Simulation summary

Within LAK with a full core hole on r2SCAN geometries, an O atom (of a hydroxyl; neighbours In at 2.18 Å (which has 5 O), In at 2.30 Å (5 O), In at 2.35 Å (6 O); H at 0.977 Å; 0.98 Å from the defect) at interstitial H (charge +1; as a hydroxyl; nearest metals In at 2.6 Å, In at 2.6 Å, In at 2.7 Å, Ga at 2.8 Å and Ga at 2.8 Å) in a-InGaZnO4 at a low density of 5.53 g/cm³ (remark: such values missed their lab check; a learned potential made the glass; includes a lasting rearrangement of the glass) is found to have an O K-edge NEXAFS onset shift referenced to the same atom without the defect of 2.10 eV and a centre-of-gravity shift of the O K-edge absorption spectrum with respect to the same atom in the defect-free cell of 0.94 eV.
Within r2SCAN with half a core hole, an O atom (neighbours Ga at 1.88 Å (which has 4 O), Ga at 1.91 Å (4 O), Zn at 1.91 Å (3 O); 2.35 Å from the defect) at an O vacancy (charge +2; the missing O was bonded to 1 Ga and 3 Zn; nearest metals Ga at 2.1 Å, Zn at 2.2 Å, Zn at 2.3 Å, Zn at 2.4 Å and Zn at 3.7 Å) in amorphous GaZnO_x (Ga/Zn = 1/1) (remark: such values missed their lab check; a learned potential made the glass) is found to have an O K-edge NEXAFS onset shift referenced to the same atom without the defect of -0.05 eV and a centre-of-gravity shift of the O K-edge absorption spectrum with respect to the same atom in the defect-free cell of 0.04 eV.
Within r2SCAN with a full core hole, an O atom (neighbours In at 2.06 Å (which has 5 O), In at 2.06 Å (5 O), In at 2.11 Å (6 O); 2.77 Å from the defect) at an O vacancy (charge 0; the missing O was bonded to 3 In and 1 Ga; nearest metals Ga at 1.5 Å, In at 2.0 Å, In at 2.4 Å, In at 2.5 Å and Ga at 3.5 Å) in amorphous InGaO_x (In/Ga = 1/1) (remark: such values missed their lab check; a learned potential made the glass) is found to have an O K-edge NEXAFS onset shift referenced to the same atom without the defect of -0.01 eV and a centre-of-gravity shift of the O K-edge absorption spectrum with respect to the same atom in the defect-free cell of -0.05 eV.
An O atom (of a hydroxyl; neighbours Ga at 1.87 Å (which has 4 O), Ga at 2.05 Å (5 O); H at 0.997 Å; 1.0 Å from the defect) at interstitial H (charge +1; as a hydroxyl; nearest metals Ga at 2.2 Å, Ga at 2.5 Å, Ga at 2.7 Å, In at 2.8 Å and Ga at 3.3 Å) in amorphous In-Ga-Zn oxide (In:Ga:Zn = 2:2:1) was studied in r2SCAN with half a core hole (remark: such values missed their lab check; a learned potential made the glass), where its O K-edge NEXAFS onset shift referenced to the same atom without the defect equals 1.70 eV and its centre-of-gravity shift of the O K-edge absorption spectrum with respect to the same atom in the defect-free cell equals 1.35 eV.
An O atom (neighbours Ga at 1.84 Å (which has 4 O), Ga at 1.90 Å (5 O), In at 2.11 Å (5 O); 2.9 Å from the defect) at an O vacancy (charge +2; the missing O was bonded to 2 Ga and 1 Zn; nearest metals Ga at 1.9 Å, Zn at 2.6 Å, Ga at 2.6 Å, Ga at 3.3 Å and Zn at 3.4 Å) in amorphous In-Ga-Zn-O (In:Ga:Zn = 1:3:2) was studied in LAK with a full core hole on r2SCAN geometries (remark: such values missed their lab check; a learned potential made the glass), where its O K-edge NEXAFS onset shift referenced to the same atom without the defect equals -0.63 eV and its centre-of-gravity shift of the O K-edge absorption spectrum with respect to the same atom in the defect-free cell equals 0.03 eV.
An O atom (neighbours Ga at 1.86 Å (which has 4 O), Ga at 1.93 Å (4 O), Ga at 1.94 Å (4 O); 2.1 Å from the defect) at an O vacancy (charge +2; the missing O was bonded to 3 Ga; nearest metals Ga at 2.0 Å, Ga at 2.2 Å, Ga at 2.3 Å, Ga at 3.2 Å and Ga at 3.9 Å) in amorphous In-Ga oxide (In:Ga = 1:5) was studied in r2SCAN with half a core hole (remark: such values missed their lab check; a learned potential made the glass), where its O K-edge NEXAFS onset shift referenced to the same atom without the defect equals -0.29 eV and its centre-of-gravity shift of the O K-edge absorption spectrum with respect to the same atom in the defect-free cell equals -0.34 eV.
An O atom (of a hydroxyl; neighbours Ga at 1.84 Å (which has 4 O), Zn at 2.05 Å (4 O); H at 0.981 Å; 0.98 Å from the defect) at interstitial H (charge +1; as a hydroxyl; nearest metals Ga at 2.4 Å, Zn at 2.5 Å, Ga at 3.1 Å, Ga at 3.2 Å and Ga at 3.3 Å) in amorphous In-Ga-Zn oxide (In:Ga:Zn = 1:4:1) was studied in r2SCAN with a full core hole (remark: such values missed their lab check; a learned potential made the glass; includes a lasting rearrangement of the glass), where its O K-edge NEXAFS onset shift referenced to the same atom without the defect equals 2.25 eV and its centre-of-gravity shift of the O K-edge absorption spectrum with respect to the same atom in the defect-free cell equals 0.95 eV.
An O atom (neighbours Zn at 1.97 Å (which has 4 O), Zn at 1.98 Å (4 O), Zn at 2.00 Å (3 O), In at 2.14 Å (5 O); 3.66 Å from the defect) at an O vacancy (charge 0; the missing O was bonded to 1 In and 3 Zn; nearest metals Zn at 1.6 Å, Zn at 1.7 Å, In at 2.2 Å, Zn at 2.6 Å and Zn at 3.1 Å) in amorphous In-Zn oxide (In:Zn = 1:5) was studied in LAK with a full core hole on r2SCAN geometries (remark: such values missed their lab check; a learned potential made the glass), where its O K-edge NEXAFS onset shift referenced to the same atom without the defect equals 0.04 eV and its centre-of-gravity shift of the O K-edge absorption spectrum with respect to the same atom in the defect-free cell equals 0.34 eV.
The O atom (of those within 4 Å) whose 1s level changes most at an O vacancy (charge +2) in amorphous In-Ga-Zn-O (In:Ga:Zn = 2:1:1) was studied in LAK with a full core hole on r2SCAN geometries (remark: such values missed their lab check; a learned potential made the glass; some sites aren't minima in HSE06; some sites include a lasting rearrangement of the glass), where its mean shift of the O K-edge absorption onset for the 3 sites coordinated by 2 In and 2 Zn, relative to the same atom in the defect-free structure equals -0.37 eV, its mean shift of the O K-edge absorption onset for the 3 sites coordinated by 3 In and 1 Ga, relative to the same atom in the defect-free structure equals -0.17 eV, its O K-edge XAS onset shift versus the same atom in the defect-free cell, averaged over 6 sites with 1 In, 1 Ga and 1 Zn neighbours equals -0.08 eV, its mean O K-edge XAS centroid shift over 34 sites, relative to the same atom in the defect-free structure equals -0.10 eV, its minimum signed shift among 34 sites of the O K-edge NEXAFS centroid from that of the same atom in the defect-free cell equals -0.49 eV and its highest value over 34 sites of the oxygen K-edge X-ray absorption centroid shift, referenced to the same atom without the defect equals 0.56 eV.
Within r2SCAN with half a core hole, an O atom (neighbours Ga at 1.86 Å (which has 4 O), In at 2.14 Å (5 O), In at 2.17 Å (5 O); 2.06 Å from the defect) at an O vacancy (charge +2; the missing O was bonded to 3 In; nearest metals In at 2.0 Å, In at 2.3 Å, In at 2.4 Å, Ga at 3.1 Å and Ga at 3.4 Å) in amorphous In-Ga-Zn-O (In:Ga:Zn = 3:2:1) (remark: such values missed their lab check; a learned potential made the glass) is found to have an O K-edge NEXAFS onset shift referenced to the same atom without the defect of -0.34 eV and a centre-of-gravity shift of the O K-edge absorption spectrum with respect to the same atom in the defect-free cell of 0.00 eV.
An O atom (neighbours Ga at 1.85 Å (which has 4 O), Zn at 2.06 Å (3 O), In at 2.12 Å (5 O), Zn at 2.16 Å (4 O); 2.47 Å from the defect) at an O vacancy (charge 0; the missing O was bonded to 1 Ga and 2 Zn; nearest metals Ga at 1.4 Å, Zn at 1.5 Å, Zn at 2.1 Å, Zn at 3.1 Å and In at 3.5 Å) in amorphous In-Ga-Zn-O (In:Ga:Zn = 2:1:3) was studied in r2SCAN with a full core hole (remark: such values missed their lab check; a learned potential made the glass), where its O K-edge NEXAFS onset shift referenced to the same atom without the defect equals 0.14 eV and its centre-of-gravity shift of the O K-edge absorption spectrum with respect to the same atom in the defect-free cell equals -0.05 eV.
Within r2SCAN with a full core hole, an O atom (of a hydroxyl; neighbours Ga at 1.85 Å (which has 4 O), Zn at 2.00 Å (4 O), Zn at 2.32 Å (5 O); H at 1.002 Å; 1.0 Å from the defect) at interstitial H (charge +1; as a hydroxyl; nearest metals Zn at 2.2 Å, Ga at 2.5 Å, Zn at 2.5 Å, Zn at 2.9 Å and Ga at 3.0 Å) in amorphous Ga-Zn oxide (Ga:Zn = 1:2) (remark: such values missed their lab check; a learned potential made the glass) is found to have an O K-edge NEXAFS onset shift referenced to the same atom without the defect of 1.74 eV and a centre-of-gravity shift of the O K-edge absorption spectrum with respect to the same atom in the defect-free cell of 0.90 eV.
Within r2SCAN with half a core hole, an O atom (neighbours Ga at 1.82 Å (which has 4 O), Ga at 1.85 Å (4 O), In at 2.16 Å (6 O); 3.89 Å from the defect) at an O vacancy (charge +2; the missing O was bonded to 1 In and 2 Ga; nearest metals Ga at 2.1 Å, Ga at 2.2 Å, In at 2.9 Å, In at 3.3 Å and Ga at 3.4 Å) in amorphous InGaO_x (In/Ga = 1/2) (remark: such values missed their lab check; a learned potential made the glass) is found to have an O K-edge NEXAFS onset shift referenced to the same atom without the defect of 0.46 eV and a centre-of-gravity shift of the O K-edge absorption spectrum with respect to the same atom in the defect-free cell of -0.36 eV.